Computed values

We ran RPBE//rev-vdW-DF2 on hydrogen transfer from adsorbed BHN(C(CH3)(NCH3))(CH3) to the Ru(10-11) surface leaving adsorbed BN(C(CH3)(NCH3))(CH3) (remark: not checked against measurements) and found that its Δ_rE for separately adsorbed species is -0.98 eV.
We ran r2SCAN+rVV10 on the reaction Si-O + H2 → Si-H + H-O of one molecule with one Si-O bond in amorphous SiOₓ with x = 1.75 (modelled as Si40O70) (at one 1.65 Å bond picked for a low transition state, with the attacked Si bonded to 3 O and 1 Si, and the leaving O to 2 Si at an angle of 135° to the bond) (remark: this method missed its lab check on reaction energies; the glass is a bond-switching model) and found that its overall reaction energy from the free gas molecule and guest-free glass to the product (negative if downhill) is 0.61 eV.
We ran RPBE//rev-vdW-DF2 on loss of one H atom from adsorbed CH2CNH to the surface, forming CH2CN* and H*, on Al-terminated NiAl(100) (remark: not checked against measurements) and found that its Δ_rE for separately adsorbed species is -0.11 eV.
When the reaction TiCpCl3* → TiCpCl2* + Cl* on Si/Ti-terminated Ti5Si3(0001) is calculated with rev-vdW-DF2 (remark: this method puts whole depositions too far uphill; the program warned about an electronic state; an adsorbate's ring lies on the surface, and has nearly left its metal), the Δ_rE for separately adsorbed species is -2.63 eV.
When the surface reaction H2(ad) → 2 H(ad) on Mo(110) with coadsorbed acetylacetonate (acac) at 1.7 nm⁻² (1.75 nm² cell, acac: acetylacetonate) is calculated with rev-vdW-DF2 (remark: not checked against measurements; the search may have missed a lower arrangement of the layer), the Δ_rE for separately adsorbed species is -1.13 eV.
We ran RPBE//rev-vdW-DF2 on CHOH(a) → CH(a) + OH(a), RuAl(110), Al/Ru termination (remark: not checked against measurements) and found that its Δ_rE for separately adsorbed species is -1.01 eV.
We ran optB88-vdW//rev-vdW-DF2 on the reaction Rh(cyclo[CCHCHCHCH])* → Rh* + cyclo[CCHCHCHCH]* on Rh(100) (remark: this method puts whole depositions too far uphill; an adsorbate's ring lies on the surface, and has nearly left its metal) and found that its Δ_rE for separately adsorbed species is 0.43 eV.
We ran optB88-vdW//rev-vdW-DF2 on the decomposition C2H5* → CH3* + CH2* on θ-CuAl2(101) with Al/Cu termination (remark: not checked against measurements) and found that its Δ_rE for separately adsorbed species is 0.39 eV.
When the surface reaction SiH2Cl2* → SiH2Cl* + Cl* over CoSi(100) (Co/Si termination) at an iPr-dad coverage of 0.6 per nm² (1.56 nm² cell, iPr-dad: 1,4-diisopropyl-1,4-diazabutadiene) is calculated with r2SCAN+rVV10//rev-vdW-DF2 (remark: not checked against measurements; the energy of spin polarization is rev-vdW-DF2's; an adsorbed state may be short-lived; the slab's lower magnetic state isn't used), the Δ_rE for separately adsorbed species is -0.36 eV.
When the fragmentation of surface-bound Mo(NH3)(PF3)2 into surface-bound Mo(PF3)2 and NH3 on the (001) face of beta-Mo2N terminated by molybdenum and nitrogen is calculated with optB88-vdW//rev-vdW-DF2 (remark: this method puts whole depositions too far uphill; the program warned about an electronic state), the Δ_rE for separately adsorbed species is -0.21 eV.
We ran PBE0-D3(BJ) on r2SCAN+rVV10 geometries on the reaction Ta-N + HBr → Ta-Br + H-N of one molecule with one Ta-N bond in amorphous phase of Ta3N5 (bond selected as typical, Ta–N distance 2.18 Å, first shell of 6 N for the attacked Ta and 3 Ta for the leaving N, Ta–N–Ta angles involving the bond 92°, 95°) (remark: the same calculation in r2SCAN+rVV10 missed its lab check on reaction energies; a learned potential made the glass; other bonds change too; the search is unsure in glasses with a metal; the molecule falls apart with no barrier; the attacked bond doesn't fully break; the energy may include a settling of the glass) and found that its overall reaction energy from the free gas molecule and guest-free glass to the product (negative if downhill) is 1.67 eV.
When SiBr2* → SiBr* + Br* on the Mo/Si-terminated (110) surface of tetragonal MoSi2 is calculated with optB88-vdW//rev-vdW-DF2 (remark: not checked against measurements), the Δ_rE for separately adsorbed species is -0.09 eV.
When the reaction AlH(CH3)2* → Al(CH3)2* + H* on Al/Co-terminated CoAl(110) precovered with 14.3 Al per nm² (0.91 nm² cell) is calculated with optB88-vdW//rev-vdW-DF2 (remark: this method puts whole depositions too far uphill; it may split as it lands; an adsorbed state may be short-lived), the Δ_rE for separately adsorbed species is 0.12 eV.
When the reaction Si2H6* → 2 SiH3* on Ni/Si-terminated NiSi(111) precovered with 6.9 Cl per nm² (A = 1.16 nm²) is calculated with optB88-vdW//rev-vdW-DF2 (remark: not checked against measurements), the Δ_rE for separately adsorbed species is -0.42 eV.
We ran r2SCAN+rVV10 on the reaction F* + BF2* → BF3 (ligand's removal by a reducing agent's fragment; following BF3 → BF2* + F*; the grafted B is bonded to one Al of the surface) on bare Al(111) (1.10 nm² cell) (remark: not checked against measurements) and found that its ΔE_rxn (separated products) is -0.17 eV and its energy change of reaction up to the adsorbed products is -0.05 eV.
When the reaction CH4* → CH3* + H* on Al/Sc-terminated Al3Sc(111) precovered with 8.6 CH3 per nm² (1.16 nm² cell) is calculated with optB88-vdW//rev-vdW-DF2 (remark: not checked against measurements), the Δ_rE for separately adsorbed species is 0.85 eV.
When the ligand transfer F* + TiCl4 → Cl* + TiFCl3, which hands Cl to a top Al atom (originally bonded to 6 F; already with 2 Cl in place of as many F) on 6-coordinate surface site on α-AlF3(01-12) (cell area 1.92 nm²) is calculated with ωB97M-V//r2SCAN+rVV10 (remark: not checked against measurements; the ligand ends on another atom), the energy change of reaction, separated reactants to products after desorption is 0.08 eV.
When CH3CH2OH* → CH2CH2OH* + H* on Ir(111) with 1.9 hfac ligands per nm² preadsorbed (1.61 nm² cell, hfac: hexafluoroacetylacetonate) is calculated with rev-vdW-DF2 (remark: not checked against measurements), the Δ_rE for separately adsorbed species is 0.05 eV.
When the etch step (*Ge)(*GeH)GeI2 + I(g) → (*Ge)GeI3 + *GeH• (I• breaking the Ge-Ge chain bond; once the site has reacted with 1 HI) on Ge(110) with a full layer of H, one on each top Ge atom (cell area 1.36 nm²) is calculated with RPBE//r2SCAN+rVV10 (remark: not checked against measurements; other bonds change too; without the halogen atom's spin-orbit coupling), the reaction energy from the separated reactants to the product is -2.08 eV.
When PF* dissociation to F* and P* on the Si-terminated Mo5Si3(110) surface is calculated with rev-vdW-DF2 (remark: not checked against measurements), the Δ_rE for separately adsorbed species is -1.10 eV.
When the reaction Al(CH3)3* + ZrI4* → Al(CH3)3I* + ZrI3* on Al-terminated D023-ZrAl3(110) is calculated with rev-vdW-DF2 (remark: this method puts whole depositions too far uphill; an adsorbate has partly split), the Δ_rE for separately adsorbed species is 0.76 eV.
When the etch step (*Ge)(*Si)(*SiCl)GeCl + Cl(g) → (*Si)(*SiCl)GeCl2 + *Ge• (Cl• breaking the Ge-Ge back bond) on Cl-terminated Si0.5Ge0.5(100)-(2×1) surface with one Cl per dimer atom (at a site where one Ge atom starts bonded to Cl at 2.16, Si at 2.41, Si at 2.47, Ge at 2.44 Å, 1.22 nm² cell) is calculated with rev-vdW-DF2//r2SCAN+rVV10 (remark: not checked against measurements; its electronic state is in doubt; one random arrangement of the alloy; other bonds change too; without the halogen atom's spin-orbit coupling), the reaction energy from the separated reactants to the product is -1.39 eV.
We ran HSE06-D3(BJ)//r2SCAN+rVV10 on the reaction (O)2Ti(NMe2)2* + H2O → (O)2Ti(NMe2)(OH)* + HNMe2 (co-reactant's ligand exchange; following O-H* + Ti(NMe2)4 → O-Ti(NMe2)3* + HNMe2 and then O-H* + O-Ti(NMe2)3* → (O)2Ti(NMe2)2* + HNMe2; the grafted Ti is bonded to two O of the surface) on anatase TiO2(001) with a terminal hydroxyl coverage of 4.7 OH/nm² (surface supercell of 1.28 nm²) (remark: not checked against measurements; the starting fragment isn't quite the equation's) and found that its energy change on going from the separated reactants to the separated products is -0.19 eV, its energy of the adsorbed products relative to the separated reactants, before desorption is -1.12 eV and its energy cost of desorbing the gaseous product from the surface is 0.93 eV.
When SiH3N(C(CH3)(NCH(CH3)2))(CH(CH3)2)* → iPr-amd* + SiH3* on Cu(111) (iPr-amd: N,N'-diisopropylacetamidinate) is calculated with optB88-vdW//rev-vdW-DF2 (remark: not checked against measurements; a lower, chelated state may have been missed), the Δ_rE for separately adsorbed species is -0.16 eV.